Formula, Symmetry, Method, Remark, Formation energy referenced to the Imm2 phases of Pb2SnSeTe2 and Pb2SnSTe2 [meV/atom]
monoclinic Pb4Sn2SeSTe4, "C2, monoclinic", PET-OMAD-S (machine-learned potential), doubtful: the cell and its end members may not have kept one structure, -0.134